Simulation summary

We ran a fit to the RPA's screening (on r²SCAN's bands) on post-perovskite PtCaO3 and found that its inverse screening radius is 1.46 Å⁻¹.